compound; case; functional; remark; result
Si-terminated tetragonal WSi2(112) with 9.6 F per nm² preadsorbed plus a further adsorbed F atom; A = 1.24 nm²; rev-vdW-DF2; "this method missed its lab check on clean surfaces; the surface itself rearranges; may include a further rebuilding of the surface"; "adsorption energy, with more negative values meaning stronger binding -4.83 eV; coverage-induced change in adsorption energy from the clean surface (positive if weaker) 0.83 eV"
gaseous InMe2Ph; name: dimethyl(phenyl)indium; G0W0@ωB97X-D3(BJ)//ωB97X-D3(BJ); -; electron binding energy of occupied level 1, numbered downward from the highest with degenerate levels taken together 9.0 eV
ScCp2Cl adsorbed on Al/Sc-terminated Al3Sc(111) precovered with 6.9 Cl per nm²; 2.03 nm² cell; optB88-vdW//rev-vdW-DF2; "the same calculation in rev-vdW-DF2 missed its lab check on clean surfaces; an adsorbed state may be short-lived"; "adsorption energy, with more negative values meaning stronger binding -1.35 eV; coverage-induced change in adsorption energy from the clean surface (positive if weaker) 0.16 eV"
β-Si3N4(0001) surface with 6.0 NH2/nm² and 6.0 NH/nm²; reaction N-H* + FeCp2 → N-Fe(C5H5)* + CpH (first ligand exchange), surface supercell of 1.50 nm²; r²SCAN+rVV10; its electronic state is in doubt; "ZPE contribution to the surface reaction barrier E_a, referenced to the adsorbed reactant -0.18 eV; ZPE contribution to the saddle-point energy relative to the separated reactants -0.16 eV"
W on Ru(0001)-supported pseudomorphic bilayer Pt (one adatom); -; transition-state theory on r²SCAN+rVV10; "not checked against measurements; the adatom is metastable, as it's lower once it enters or rearranges the surface; the added element's arrangement is assumed; the prefactor is assumed, and may be tenfold off; only a scale, as the barrier is under 3 kT"; k_hop per path along the easiest direction (T = 400 °C) 9e+11 s⁻¹
ethyl mercaptan (C2H5SH) on a bare (100)-oriented TiC substrate; 0.82 intact molecules per nm²; rev-vdW-DF2; at best metastable, as a reacted form is lower in r2SCAN+rVV10; shortest bond from adsorbate S to surface Ti 2.70 angstrom
Rh(111)-supported Ta4 cluster; minimum-energy configuration found, non-reacted with the surface; RPBE; the same calculation in r2SCAN+rVV10 missed its lab check; "energy per atom to break the cluster up completely into isolated adatoms on the surface -0.26 eV; reaction energy for cluster(N) → cluster(N−1) + isolated adatom, all adsorbed -0.18 eV; energy per atom above the bulk-metal reference 0.47 eV; average binding energy per atom of the supported cluster, free-atom reference (positive = bound) 7.01 eV; E_frag (2 + 2 atoms, fragments adsorbed) -0.24 eV"
cassiterite (tin(IV) oxide); Pd(Sn) center, charge +1, spin 1/2, about C2v symmetry, nucleus: O with 1 Pd at 1.95 Å and 2 Sn at 2.10 Å, 3.9 Å from the atom with the most spin; DD-PBE0 on HSE06 geometries; the sign means little, as η is near 1; electric quadrupole interaction constant eQV_zz/h of O-17 8.10 MHz
aqueous cleavage of the Si-Ge bond of SiH2-Ge on an edge of a ten-atom cage cut from silicon and capped with H, as on a (100) face, with Si elsewhere (a cluster model of SiGe) by HF2⁻; explicit solvation by 3 further H2O, 1 mol dm⁻³ etchant, by an associative mechanism; ωB97M-V/SMD//B3LYP-D4; this method missed its lab check; "electronic complexation energy (reactant complex minus separated reactants) -26.2 kJ/mol; electronic energy change from the separated reactants to the first transition state (forming the Si-F bond) -0.7 kJ/mol; electronic energy of intermediate 1 (adduct) referenced to the infinitely separated reactants -13.5 kJ/mol; E_el(INT2, bond cleaved, new group on the center) − E_el(separated reactants) -4.2 kJ/mol; relative electronic energy of TS3 (H transfer, separated reactants set to zero) 15.2 kJ/mol; electronic energy of the post-reactive complex measured from the reactants at infinite separation -91.3 kJ/mol"
hydroxylated bixbyite In2O3(111) surface with 3.4 bridging OH groups per nm²; "O atom (in C2H5O; bonded to C, and to 2 In of the surface) of the adsorbed product of the step OH* + EtOH → OEt* + H2O, adsorption density 0.56 nm⁻²"; HSE06 ΔSCF on r²SCAN+rVV10 geometries; the product may have lower forms; "O 1s BE (vs. E_vac of the adsorbate-free surface, one-point calibration to experiment) 534.94 eV; O 1s BE shift from the substrate signal 1.11 eV"
amorphous phase of In-Ga-Zn-O with 4:1:1 cation stoichiometry; "In atom (bonded to 6 O; 3.40 Å from the defect) at interstitial H (charge -1; as H on metal; nearest metals Ga at 1.6 Å, In at 2.0 Å, In at 3.1 Å, In at 3.3 Å and In at 3.4 Å)"; DFT (r2SCAN); "not checked against measurements; a learned potential made the glass; usually not the lowest form at this charge; includes a lasting rearrangement of the glass; without the cell's charged background, about 0.2 eV higher per unit of positive charge; with the core hole its sign may differ"; "initial-state contribution to the In 1s binding energy shift from the average over In atoms in the defect-free film -0.21 eV; initial-state indium 1s core-electron binding energy minus that of the same atom without the defect 0.00 eV"
reaction Hf(N(CH3)2)(NH2)(Cp)* + H* → Hf(NH2)(Cp)* + HN(CH3)2* on Hf/N-terminated HfN(100); -; RPBE//rev-vdW-DF2; this method puts whole depositions too far uphill; reaction energy with each species adsorbed separately 0.80 eV
product complex of the gas-phase reaction Mo(N(CH3)2)4 + Si(OH)(NH2)3 → Mo(OSi(NH2)3)(N(CH3)2)3 + HN(CH3)2; "singlet; second reactant: a molecular model of a silanol on nitride; surface modeled: silicon nitride"; ωB97X-D3(BJ); spin-contaminated; "d(Mo–N) for the bond broken by the reaction 2.39 angstrom; Mayer bond index of the Mo-N bond that the reaction cleaves 0.32; d(H–O) for the bond broken by the reaction 2.13 angstrom; Mayer bond index of the H-O bond that the reaction cleaves 0.02; distance between the Mo and O atoms that become bonded in the reaction 2.12 angstrom; Mo-O MBO (bond formed on reaction) 0.58"
adsorbate-free RuAl(110); ordered monolayer of the alcohol C8H18O (R-OH → RO* + ½ H2, R = octyl), 5.32 molecules/nm², 2 per cell; rev-vdW-DF2; "this kind of calculation missed its lab check; r2SCAN+rVV10's magnetism here may be an artefact; such tilts were far too large"; average chain tilt angle with respect to the surface normal 32 deg
dissociation of adsorbed Al(CH3)2Cl into adsorbed Al(CH3)Cl and CH3 on the Al/Co-terminated CoAl(110) surface bearing 6.6 Cl atoms per nm²; A = 0.91 nm²; r²SCAN+rVV10//rev-vdW-DF2; "the same calculation in rev-vdW-DF2 missed its lab check on clean surfaces' barriers; the energy of spin polarization is rev-vdW-DF2's; the program warned about an electronic state; the layer rearranges into a higher form than its reference, and a lower one may exist; any barrier to entering the layer is left out; the slab's lower magnetic state isn't used"; saddle-point energy with respect to the gaseous reactant -0.13 eV
reaction Si3H8* → SiH3SiH2* + SiH3* on Co/Si-terminated CoSi(100) precovered with 1.9 (EtCp) per nm²; A = 1.56 nm²; RPBE//rev-vdW-DF2; the clean surface's cell may differ in width; TS energy shift, covered minus clean surface, gas-referenced 0.89 eV